## trigonal In2Au2Sn(0001) slab [P-3m1], 12.8-Å-thick slab
vdW-DF3-opt2 results
remark: doubtful
density of states N(E) averaged over approximately E_F ± 0.2 eV: 0.401 states/eV per atom

## tetragonal Nb5Se4 [I4/m], Li_Nb center (7-fold site), 1 of 15 replaced
r²SCAN results
density of states N(E) averaged over approximately E_F ± 0.4 eV: 0.438 states/eV per atom